Computed values

compound & space group & system & method & remark & result \\
\hline
I adatom overlayer on Al/Ni-terminated NiAl(110) & - & in-plane cell area 0.94 nm² & rev-vdW-DF2 & - & work function at an adsorbate density of 7.5 nm⁻² 4.77 eV; mean atoms-in-molecules (Bader) net charge per adsorbate at 7.5 per square nanometre -0.46 e; work function at an adsorbate density of 8.5 nm⁻² 5.38 eV; mean atoms-in-molecules (Bader) net charge per adsorbate at 8.5 per square nanometre -0.45 e \\
CuAl2 & I4/mcm, tetragonal & freestanding 1.84 nm (110) film, 17-layer slab, Al-terminated on both sides, outermost Al–Al interlayer spacing 1.35 Å before relaxation, ordered O adlayer on the top surface at 4.9 atoms/nm² & PBEsol on rescaled r2SCAN geometries & this method missed its lab check on elements' work functions & (Φ_top + Φ_bottom)/2 4.34 eV \\
atomic oxygen overlayer on the tungsten (110) surface & - & in-plane cell area 1.14 nm² & rev-vdW-DF2 & the surface itself rearranges; lies above a mixture of thinner and denser layers in rev-vdW-DF2; may be far too high, as forms that rebuild the surface were set aside & work function at an adsorbate density of 15.8 nm⁻² 6.52 eV; mean atoms-in-molecules (Bader) net charge per adsorbate at 15.8 per square nanometre -1.02 e \\
NiSi2 & Fm-3m, cubic & suspended 1.21 nm diameter [100]-oriented nanowire, modeled as a periodic Ni16Si32 cell of 48 atoms & r²SCAN & this method missed its lab check on elements' work functions & Φ 4.77 eV \\
pseudomorphic Co film on Nb(110) & - & θ = 3 ML & r2SCAN+rVV10 & - & surface work function 4.20 eV; nearest-neighbour distance between first-layer atoms and substrate Nb atoms 2.57 angstrom; average Bader charge of the first-layer atoms -0.32 e; abs(μ_spin) per atom (Hirshfeld, top layer) 2.12 μ_B; surface-layer d-band centre with respect to the Fermi level -1.88 eV \\
Cu & Fm-3m, cubic & freestanding 0.54 nm (100) film, number of atomic layers N = 3 & RPBE on rescaled r2SCAN geometries & this method missed its lab check on elements' work functions & Φ 4.39 eV \\
Nb & Im-3m & free-standing 1.06 nm diameter [100] nanowire, 16 atoms per repeat & RPBE on rescaled r2SCAN geometries & this method missed its lab check on elements' work functions; run without spin, though it may be magnetic & Φ 3.65 eV \\
atomic N overlayer on the mixed Sc/Si termination of ScSi(010) (axis convention c < a < b) & - & in-plane cell area 1.16 nm² & rev-vdW-DF2 & the surface itself rearranges; at best metastable in rev-vdW-DF2; lies above a mixture of thinner and denser layers in rev-vdW-DF2 & work function at an adsorbate density of 10.3 nm⁻² 3.38 eV; mean atoms-in-molecules (Bader) net charge per adsorbate at 10.3 per square nanometre -2.01 e \\